Formula	Symmetry	Theory	Result
C<sub>16</sub>H<sub>20</sub>N<sub>8</sub>O<sub>8</sub>Zn	P-1	r2SCAN+rVV10	3d orbital population per Zn atom (occupied states) 10; Zn 3d-band center vs. VBM (occupied states) -4.74 eV; 2p orbital population per C atom (occupied states) 2.5; C 2p-band center vs. VBM (occupied states) -5.78 eV; 2p orbital population per O atom (occupied states) 4.9; O 2p-band center vs. VBM (occupied states) -4.59 eV
MoMnNi<sub>2</sub>P<sub>4</sub>	Pmm2	r2SCAN	4d orbital population per Mo atom (occupied states) 5.4; occupied Mo 4d band center relative to the Fermi level -3.51 eV; 3d orbital population per Mn atom (occupied states) 5.9; occupied Mn 3d band center relative to the Fermi level -2.71 eV; 3d orbital population per Ni atom (occupied states) 8.8; occupied Ni 3d band center relative to the Fermi level -2.98 eV
NbSb<sub>3</sub>(PO<sub>4</sub>)<sub>6</sub>	R3	r2SCAN	4d orbital population per Nb atom (occupied states) 2.5; Nb 4d-band center vs. VBM (occupied states) -6.10 eV; 5s orbital population per Sb atom (occupied states) 1.0; Sb 5s-band center vs. VBM (occupied states) -8.19 eV; 5p orbital population per Sb atom (occupied states) 1.1; Sb 5p-band center vs. VBM (occupied states) -7.57 eV
La3NiGa2	Pnma	r2SCAN	4s orbital population per Ga atom (occupied states) 1.2; occupied Ga 4s band center relative to the Fermi level -5.91 eV; 4p orbital population per Ga atom (occupied states) 2.2; occupied Ga 4p band center relative to the Fermi level -1.27 eV